DFT results

compound & space group & case & functional & remark & result \\
\hline
Y₂Sc₃AlN₆ & #12 & neutral N vacancy defect (site 1 of 2), cell size N_atoms = 36 & r2SCAN & - & calculated largest eigenvalue gap in the neighborhood of the Fermi level 0.363 eV; calculated energy of the lowest unoccupied state relative to the highest occupied state 0.000 eV \\
In₂AlAsSb₂ & #156 & neutral In vacancy defect (next to 1 As and 3 Sb), 24-atom supercell, +2% in-plane biaxial strain, (0001)-oriented in the ordered crystal's frame, pure-element reservoirs & PBEsol & doubtful & E_form 2.32 eV \\
Ir₂Zn₁₁ & #217 & neutral antisite Zn on the Ir sublattice, cell size N_atoms = 26 & PBEsol & - & average displacement of first-nearest-neighbor atoms away from the defect site 0.016 Å; maximum change in position of a host atom 0.105 Å \\
MgCd₂ZnTe₄ & #82 & Bi replacing Te, x_Bi = 6.25% & HSE06 & doubtful & calculated largest eigenvalue gap in the neighborhood of the Fermi level 0.986 eV; net spin magnetisation per cell 1 Bohr magnetons; largest atomic spin magnetic moment 0.425 Bohr magnetons \\
NbWSe4 & Cm & - & optB88-vdW & doubtful: it includes the strain energy of another functional's geometry & E_f -0.64 eV/atom \\
TaNbC2 & P3m1 & neutral Nb vacancy, 36-atom cell & PBE & - & average displacement of first-nearest-neighbor atoms away from the defect site 0.035 Å; maximum change in position of a host atom 0.076 Å \\
WCoAl & P3112 & (0001) surface, 10.7 Å film & PBEsol & - & DOS near E_F (about ±0.2 eV) 0.654 states/eV per atom \\
GaAlP2 & P-4m2 & neutral Al-on-Ga antisite, 32-atom cell & PBEsol & - & average displacement of first-nearest-neighbor atoms away from the defect site 0.005 Å; maximum change in position of a host atom 0.005 Å \\
MnTi₂SnO₆ & #146 & neutral antisite Mn on the Sn sublattice, cell size N_atoms = 40 & PBEsol & - & net spin magnetisation per cell 25 Bohr magnetons; largest atomic spin magnetic moment 4.410 Bohr magnetons \\
Al5P3Sb2 & I-4m2 & (100) surface, 8.1 Å film & PBEsol & - & CBM depth below vacuum 4.37 eV \\
(111) Cs₂TiCl₆ surface & #225 & 5.9 Å slab & PBEsol & - & CBM depth below vacuum 4.28 eV \\
Sb₂Te₃ & #166 & isolated sheet, 3 ML & PET-MAD-S 1.6+D3(BJ) (machine-learned potential) & - & cleavage energy E_cl 0.37 J m-2 \\